First-principles data

Task: estimate the r2SCAN ΔSCF on HSE06 geometries result for a Ge atom (bonded to 1 Si at 2.42 Å and 2 Ge at 2.48 to 2.49 Å; 2.0 Å from the defect's centre; 6.1 Å into the Si0.5Ge0.5 from the interface) at a Si vacancy (charge -2; 4.9 Å into the Si0.5Ge0.5 from the interface) in a stack of Si0.5Ge0.5 biaxially strained to match the underlying Si(001) substrate (remark: atoms' shifts narrowly missed their lab check; one small model of the interface).
Answer: Ge 2p binding energy shift with respect to the same atom without the defect -1.12 eV

Task: estimate the HSE06 ΔSCF on r2SCAN geometries result for In on Ge's site next to a vacancy of Ge in diamond-cubic Ge (space group Fd-3m) (at the measured lattice, charge -3, atom: Ge with 3 Ge at 2.46 to 2.49 Å and 1 In at 2.83 Å, 2.2 Å from the defect) (remark: such values missed their lab check; one k-point can split like atoms by about 0.3 eV; less sure, as charge may have moved towards the hole).
Answer: Ge 2p core-level binding energy shift from the defect-free crystal -1.09 eV